Q: What does PBEsol give for N4 Sc3 Ti1 [Pm3̄m] (ε = +3% along [111], all other strain components zero)?
A: The computed band gap is 0.00 eV.

Task: estimate the PBEsol result for RbLaS2 [R-3m] (-0.8% uniaxial strain along [0001]).
Answer: lowest optical phonon at the zone centre (negative if imaginary) 70.62 cm⁻¹, mean electronic relative permittivity 4.840, long-wavelength refractive index (mean over directions) 2.200 and birefringence (extraordinary less ordinary index) -0.277